{"compound": "AuSb", "space_group": "P6₃/mmc, no. 194", "system": "(0001) facet", "method": "r2SCAN+rVV10", "surface energy per unit area [J m⁻²]": 0.54}
{"compound": "Th5RuSb3", "space_group": "P63/mcm", "method": "r2SCAN+rVV10", "enthalpy of formation [eV/atom]": -0.87}
{"compound": "Ag2CdSnSeS3", "space_group": "Cm", "method": "r²SCAN", "theoretical density [g/cc]": 5.09, "E_hull (compound itself excluded from the hull) [meV per atom]": 7, "cohesive energy Ec [eV/atom]": 3.12}
{"compound": "Bi₂Ti₂SrO", "space_group": "P4/mmm, no. 123", "method": "r2SCAN+rVV10", "theoretical density [g/cc]": 7.48, "E_hull (compound itself excluded from the hull) [meV per atom]": 28, "cohesive energy Ec [eV/atom]": 4.66, "D(EF) [per eV per atom]": 0.22}
{"compound": "TiNb3Sn2C2", "space_group": "P3m1", "method": "r²SCAN", "remark": "23% if the elements aren't told apart", "Wulff area ratio A_{hkl}/A_total for the dominant form [%]": 18}
{"compound": "Al₂GaInO₆", "space_group": "C2/m, no. 12", "method": "r2SCAN+rVV10", "volume [A^3/atom]": 10.6}
{"compound": "Zn₃HgS₄", "space_group": "Pmn2₁, no. 31", "method": "r²SCAN", "theoretical density [g/cc]": 5.19, "E_hull (compound itself excluded from the hull) [meV per atom]": 16, "cohesive energy Ec [eV/atom]": 2.87}
{"compound": "InBa₃As₃", "space_group": "Pnma, no. 62", "system": "(001) facet", "method": "r²SCAN", "surface energy per unit area [J m⁻²]": 0.39}
{"compound": "CdZn3Te4", "space_group": "I-42m", "method": "HSE06+D3", "magnetic moment per atom [μB per atom]": 0.00}
{"compound": "AgCO2", "space_group": "P21/c", "method": "HSE06", "calculated band gap Eg [eV]": 4.02}
{"compound": "Rh₂HoSi₂", "space_group": "I4/mmm, no. 139", "method": "r²SCAN", "enthalpy of formation [eV/atom]": -1.20}
{"compound": "Ba₃In₂As₄O₁₆", "space_group": "P2₁/c, no. 14", "system": "(111) facet", "method": "r²SCAN", "surface energy per unit area [J m⁻²]": 0.77}